DFT (PBEsol) gives In2Ga5N7 (#119) an average electron effective mass of 0.10 m_0.
DFT (PBEsol) predicts that InSc2BN4 (#8) (biaxially strained by +1.5% in the (010) plane, cell otherwise fixed) has an average electron effective mass of 0.17 m_0.
PBE+D3(BJ) predicts that ZrCl4 (zirconium(IV) chloride) (#13) (+0.75% [010]/[001] shear strain) (remark: doubtful) has an average electron effective mass of 3.12 m_0.
DFT-LDA gives anatase (titania) (under biaxial strain of -3% in the (110) plane) an average electron effective mass of 0.52 m_0. Measurements on unstrained TiO2 (anatase, I41/amd) find an electron mass of 1 m_e (approximate).
PBE+D3(BJ) predicts that Ga4TeSe3 (#156) (+1.5% [1-100]/[0001] shear strain) has an average electron effective mass of 0.09 m_0.
DFT (PBEsol) gives Cs2LiIrC6N6 (#225) (under biaxial strain of +3.6% in the (001) plane) an average electron effective mass of 0.59 m_0.
optB88-vdW predicts that HfSnTe4 (#82) (remark: doubtful: the gap is so narrow that the bands may be inverted) has an average electron effective mass of 0.63 m_0.
r2SCAN meta-GGA gives Sr4ZrTi3O12 (#47) (biaxially strained by +1% in the (010) plane, cell otherwise fixed) an average electron effective mass of 0.68 m_0.
vdW-DF-cx predicts that WMoS2Se2 (#6) (under biaxial strain of +1.5% in the (001) plane) has an average electron effective mass of 0.70 m_0.
PBE+D3(BJ) predicts that Mo4SSe7 (#8) (under biaxial strain of +0.8% in the (100) plane) (remark: doubtful) has an average electron effective mass of 0.57 m_0.
DFT (PBE) gives TiSiO4 (Cmmm) (+1.5% biaxial strain in the (010) plane, other dimensions held) an average electron effective mass of 0.80 m_0.
DFT (PBE) predicts that Mg2TiGeO6 (#146) has an average electron effective mass of 1.36 m_0.
DFT (PBE) predicts that GaAlP2 (#160) (uniaxial [1-100] strain of -1.5%) (remark: doubtful) has an average electron effective mass of 0.32 m_0.
r2SCAN meta-GGA gives Hf3GeO8 (Pmmm) an average electron effective mass of 0.37 m_0.
r2SCAN meta-GGA predicts that YScAlInN4 (#8) has an average electron effective mass of 0.46 m_0.
r2SCAN meta-GGA gives Rb2AgInCl6 double perovskite (Fm-3m) an average electron effective mass of 0.30 m_0.